{"compound": "the reaction AlHF2* → AlHF* + F* on Al/Ni-terminated NiAl(110)", "method": "optB88-vdW//rev-vdW-DF2", "remark": "the same calculation in rev-vdW-DF2 missed its lab check", "Ea from the adsorbed reactant [eV]": 0.90, "apparent activation energy relative to the gas-phase reactant [eV]": -0.95}
{"compound": "neutral Cl atom interacting with a neutral Cs atom in vacuum", "system": "most stable electronic state found, E = 0 for the dissociated atoms", "method": "scalar-relativistic MP2", "remark": "not checked against measurements", "interaction energy ΔE_int at 0.4 Å [eV]": 3019.7, "interaction energy ΔE_int at 0.45 Å [eV]": 2202.3, "interaction energy ΔE_int at 0.5 Å [eV]": 1656.9, "interaction energy ΔE_int at 0.6 Å [eV]": 972.6, "interaction energy ΔE_int at 0.7 Å [eV]": 590.4, "interaction energy ΔE_int at 0.8 Å [eV]": 383.7}
{"compound": "bare (0001) face of ruthenium", "system": "tetrakis(dimethylamido)hafnium adsorbed on a full inhibitor layer of trichloro(propyl)silane (bound by Si(nPr)Cl3 → SiC3H7Cl* + 2 Cl*; 1.3 per nm²), less one molecule per cell,, 1.57 nm² periodic slab model", "method": "r2SCAN+rVV10", "remark": "not checked against measurements; the inhibitors move aside, over an unknown barrier", "E_ads of the molecule (negative = bound) [eV]": -4.05}
{"compound": "gaseous Ru(CO)3(py)", "system": "name: tricarbonyl(pyridine)ruthenium", "method": "ωB97M-V//ωB97X-D3(BJ)", "remark": "not checked against measurements", "VIE [eV]": 7.15, "AIE [eV]": 6.15, "vertical electron affinity [eV]": 0.50, "adiabatic electron affinity (EA_a) [eV]": 0.87, "anion vertical electron detachment energy (VEDE) [eV]": 1.11}
{"compound": "the gas-phase reaction CH3CHCCCH2 → CH2CHCCCH2 + H", "method": "a collision-limit estimate on PBE0-D3(BJ) with Lindemann falloff", "remark": "not checked against measurements", "decadic logarithm of the maximum rate coefficient in s⁻¹ at 300 °C in 100 Pa of N2": -11.8}
{"compound": "adsorbed Ru monomer on compressively strained Cu(110) (3%, biaxial)", "method": "transition-state theory on RPBE with r2SCAN+rVV10's prefactor", "remark": "not checked against measurements; the adatom is metastable, as it's lower once it enters or rearranges the surface; the prefactor is assumed, and may be tenfold off", "surface exchange rate per path for the adatom at 25 °C [s⁻¹]": 3.8e+09, "surface exchange rate per path for the adatom at 100 °C [s⁻¹]": 1.4e+10, "surface exchange rate per path for the adatom at 250 °C [s⁻¹]": 6.3e+10}
{"compound": "wz-Al0.75Sc0.25N with Si and compensating vacancies on 6.25% and 2.08% of the cation lattice sites, respectively", "system": "(0001) thin film under -2% biaxial strain, one quasirandom Al32Sc12Si3N48 supercell, monodomain state", "method": "GGA-PBEsol", "remark": "the same calculation in r2SCAN+rVV10 missed its lab check", "piezoelectric strain coefficient d33,f of a clamped thin film, normal to the film plane [pm/V]": 6.60}
{"compound": "gas-phase dissociation BMe(PH3) → B(PH3) + CH3", "method": "B2GP-PLYP-D3(BJ)//ωB97X-D3(BJ)", "remark": "not checked against measurements; a ground state's spin is unsure", "bond dissociation energy at 0 K [eV]": 3.68}